Simulation summary

Calculations on W3Mo3TaNb2 (Cm, monoclinic) with r²SCAN yield a theoretical density of 13.57 g/cm^3, an average nearest-neighbor distance of 2.753 Å, an a-axis lattice constant of 13.18 Å, a lattice parameter b of 4.523 Å, a unit cell dimension c of 5.311 Å and an angle between the a and c axes of the conventional cell of 111.2 °.
With r²SCAN, we obtain for Y3LaSi4 (Amm2, orthorhombic) a theoretical density of 4.719 g/cm^3, an average nearest-neighbor distance of 2.746 Å, an a-axis lattice constant of 6.463 Å, a lattice parameter b of 4.423 Å, a unit cell dimension c of 12.75 Å and an average bond length from La to its 6 closest atoms of 3.104 Å.
Calculations on BiBa2As5 (Cm, monoclinic) with r²SCAN yield a theoretical density of 6.016 g/cm^3, an average nearest-neighbor distance of 2.711 Å, an a-axis lattice constant of 10.37 Å, a lattice parameter b of 8.015 Å, a unit cell dimension c of 6.187 Å and an angle between the a and c axes of the conventional cell of 112.8 °.
With r²SCAN, we obtain for ZnHg4SeTe4 (P1) a theoretical density of 7.392 g/cm^3, an average nearest-neighbor distance of 2.670 Å, an a-axis lattice constant of 6.408 Å, a lattice parameter b of 7.814 Å, a unit cell dimension c of 7.836 Å and an average bond length from Zn to its 4 closest atoms of 2.612 Å.